Computed values

HSE06 hybrid DFT predicts that a C_{Al} center in Al2SbAs (P-4m2) (ordered alloy) (remark: this method missed its lab check on levels) has a zero-phonon line for hole capture in charge state 0 of 0.90 eV, a reorganization energy for hole capture by the q = 0 defect of 0.16 eV, a ⟨ħω⟩ (h⁺ capture, initial q = 0) of 31 meV, a lower-bound estimate of the Huang–Rhys parameter S for hole trapping in charge state 0 of 5.2, a crossing-point barrier for nonradiative multiphonon hole capture by the center in charge state 0 of 0.83 eV and a luminescence band maximum for radiative capture of a hole by the defect with charge 0 of 0.73 eV.
harmonic transition-state theory on r2SCAN+rVV10//rev-vdW-DF2 gives the reaction SiH3CH3* → CH3* + SiH3* on Ni/Si-terminated NiSi(111) precovered with 1.9 Me-amd per nm² (1.54 nm² cell, Me-amd: N,N'-dimethylacetamidinate) (remark: the same calculation in rev-vdW-DF2 missed its lab check on clean surfaces' barriers; the layer rearranges into a higher form than its reference, and a lower one may exist; the barrier may be too high, as the path starts above the reactants' lowest state; the search may have missed a lower arrangement of the layer; only an estimate, as no saddle converged) a common logarithm of the rate constant of the back reaction in s⁻¹ per site, at 300 °C and unit coverages of -7.9.
optB88-vdW gives SnS2 (tin disulfide) (P-3m1) (1T phase, [2-1-10] uniaxial tensile loading, remaining stresses relaxed to zero) (remark: the same calculation in r2SCAN+rVV10 missed its lab check; in r2SCAN+rVV10 an instability sets in before the peak) a theoretical tensile strength, taken at the first true-stress peak of 10.3 GPa.
DD-r2SCAN predicts that Sn on La's site in hexagonal La2O3 (P-3m1) (net spin 0 μB at charge -1 and 1 μB at charge -2, in a metastable form at charge -1) (remark: one charge is never the lowest (negative U); such values missed their lab check) has a reorganization energy in charge state -1, from the optimized geometry of charge state -2 of 1.98 eV.
transition-state theory with Eckart tunneling on PW6B95-D3(BJ)//ωB97X-D3(BJ) predicts that the gas-phase ligand exchange MoCp2Cl2 + SiH3N(CH3)2 → Mo(N(CH3)2)Cp2Cl + SiH3Cl (remark: not checked against measurements; part of the path wasn't followed, so the barrier may be higher) has a log10 k_HPL at 100 °C (k in cm³/molecule/s) of -35.8, a log10 k_HPL at 200 °C (k in cm³/molecule/s) of -31.9, a log10 k_HPL at 300 °C (k in cm³/molecule/s) of -29.3 and a log10 k_HPL at 400 °C (k in cm³/molecule/s) of -27.4.
r2SCAN meta-GGA gives vacancy-assisted Mo migration in VN (vanadium nitride) (P-6m2) (on the V sublattice, in a pair with one V vacancy) (remark: not checked against measurements; activation energies built on it missed their lab check) an activation energy for migration in the [001] direction of 3.24 eV, an upper bound on the 3D migration barrier of 3.75 eV and a peak energy of the highest impurity–vacancy exchange step, measured from the most strongly bound impurity–vacancy pair of 3.24 eV.
LAK on r2SCAN geometries predicts that an O atom (bonded to 3 In and 1 Zn; 3.72 Å from the defect) at an O vacancy (charge +2; the missing O was bonded to 1 In, 1 Ga and 2 Zn; nearest metals Zn at 1.9 Å, Zn at 2.2 Å, Ga at 2.4 Å, In at 2.6 Å and Zn at 3.1 Å) in amorphous 5:1:6 indium-gallium-zinc oxide (remark: such values missed their lab check; a learned potential made the glass) has a ¹⁷O quadrupolar coupling constant C_Q of 2.15 MHz.
r2SCAN meta-GGA gives S on C's site next to interstitial H in 4H-SiC (P63mc) (4H polytype, charge +1, on the C site with 4 Si at 1.89 Å, atom: Si with 1 H at 1.50 Å, 3 C at 1.86 Å and 1 S at 2.34 Å, 1.5 Å from the defect) a ground-state Bader charge of Si of 2.73 e and a defect-induced change in the Bader charge on silicon of 0.00 e.